DFT results

With r2SCAN with HSE06 band edges, we obtain for Ge on P's site in Ba3Si4P6 [P21/m] (site 2e at 0.1 0.25 0.41) a number of unpaired electrons in the +1 charge state of 0.00, a number of unpaired electrons in the 0 charge state of 1 and a number of unpaired electrons in the -1 charge state of 0.00. Calculations on Fe on Bi's site in Y3BiO7 [P-1] (site 1b at 0 0 0.5) with r2SCAN with HSE06 band edges yield a number of unpaired electrons in the +1 charge state of 4, a number of unpaired electrons in the 0 charge state of 3, a number of unpaired electrons in the -1 charge state of 4, a number of unpaired electrons in the -3 charge state of 4 and a number of unpaired electrons in the -4 charge state of 5. Calculations on a vacancy on the O sublattice in Ba2MgC6O6N6 [R-3, no. 148] with r2SCAN with HSE06 band edges (remark: further charges may be stable) yield a number of unpaired electrons in the +2 charge state of 0.00, a number of unpaired electrons in the +1 charge state of 1, a number of unpaired electrons in the 0 charge state of 0.00 and a number of unpaired electrons in the -1 charge state of 1. Calculations on a vacancy on the O sublattice in CdPtGeO5 [C2/c, no. 15] (8f (0.11, 0.21, 0.62)) with r2SCAN with HSE06 band edges (remark: further charges may be stable) yield a number of unpaired electrons in the 0 charge state of 0.00, a number of unpaired electrons in the -1 charge state of 1 and a number of unpaired electrons in the -2 charge state of 0.00. With r2SCAN+rVV10 with HSE06 band edges, we obtain for a vacancy on the Bi sublattice in Sr4Bi2O [I4/mmm, no. 139] (remark: By its imaginary polar vibration the perfect crystal would distort at 0 K, and these numbers are for the undistorted form) a number of unpaired electrons in the +2 charge state of 1 and a number of unpaired electrons in the +1 charge state of 0.00. With r2SCAN with HSE06 band edges, we obtain for Fe on Sc's site in Sc2SeS2 [Immm] a number of unpaired electrons in the +1 charge state of 4, a number of unpaired electrons in the 0 charge state of 5 and a number of unpaired electrons in the -1 charge state of 4. Calculations on N on O's site in AuAsOS [P21] (site 2a at 0.3 0.63 0.62) with r2SCAN with HSE06 band edges (remark: further charges may be stable) yield a number of unpaired electrons in the 0 charge state of 1 and a number of unpaired electrons in the -1 charge state of 0.00. Calculations on S on Se's site in RbBSe3 [P21/c] (site 4e at 0.04 0.69 0.86) with r2SCAN+rVV10 with HSE06 band edges (remark: further charges may be stable) yield a number of unpaired electrons in the +1 charge state of 1 and a number of unpaired electrons in the 0 charge state of 0.00.